According to r²SCAN, CsPbIBr2 (P4/mmm) has a volume of 45 Å³ per atom.
According to PBE, a neutral Ta vacancy in HfTaSi2 (R-3m) (28-atom cell) has a density of states within about 0.4 eV of the Fermi level of 0.496 states/eV per atom.
At the PBEsol level, neutral Ga on the Cu site (Ga(Cu)) in stannite-type GaZn2CuSe4 (32-atom cell) (remark: doubtful) shows a net spin moment of the cell of 0.470 μB and a largest spin moment on one atom of 0.092 μB.
According to PBEsol, Zn2PdTi (No. 123) has a volume of 14 Å³ per atom.
According to PBE, hcp osmium has a lattice constant a of 2.753 Å, a lattice constant c of 4.348 Å, a density of 22.13 g/cm³, a mean distance to the nearest neighbour of 2.693 Å and a shortest distance between two atoms of 2.693 Å. Experimentally, Os (P63/mmc) has a = 2.74, c = 4.33 Å (hexagonal) and a density of 22.59 g/cm³ (hcp, 298 K).
According to PET-OMAD-S (machine-learned potential), the (110) surface of ZnTe (F-43m) (13.0 Å film) has a surface energy of 0.3 J/m². Experimentally, the (110) surface of ZnTe (F-43m) has a surface energy of 0.56 J/m² ((110) face, fracture energy, fracture experiments).
According to MACE-MPA-0 (machine-learned potential), PbSnCa4O8 (No. 10) has a transverse speed of sound in a polycrystal of 3.255 km/s and an elastic Debye temperature of 449.2 K.
According to LDA, a thin (11-20)-oriented layer of zinc(II) selenide (about 8 Å thick, with Te for the outermost Se) has an electron affinity of 3.6 eV.
According to TPSS, Ag3Li (No. 194) has a density of states within about 0.4 eV of the Fermi level of 0.298 states/eV per atom.
According to PBEsol, a substitutional Se impurity at the P site (Se(P)) (site 7 of 8) in Th3YP8 (No. 6) (1 in 16) has a substitution energy of -1.5 eV.
At the PBEsol level, PdRbCsCl6 (No. 216) (remark: doubtful) shows a mean electronic relative permittivity of 3.644 and a long-wavelength refractive index (mean over directions) of 1.909.
According to PBE+D3(BJ), a sheet of InS (P63/mmc) (1 layer) has a cleavage energy of 0.3 J/m².
According to RPBE, a (100) film of IrCo2Ni (about 10 Å thick ({100} on the underlying tetragonal axes), with Rh for the outermost Co) has a work function of 4.4 eV.
According to rev-vdW-DF2, WNbTe4 (No. 187) has a shear modulus (Hill average) of 26.80 GPa, a Young's modulus (Hill average) of 65.68 GPa, an elastic constant C11 of 108.3 GPa, an elastic constant C12 of 33.72 GPa, an elastic constant C13 of 16.36 GPa and an elastic constant C33 of 46.44 GPa.
At the AM05 level, a (11-20)-oriented surface of CdSiCS (No. 156) (8.3 Å film) shows an ionization potential of 4.4 eV.
According to MACE-MPA-0 (machine-learned potential), Zn2Mg2S3Te (No. 38) has a transverse speed of sound in a polycrystal of 2.316 km/s and an elastic Debye temperature of 267.9 K.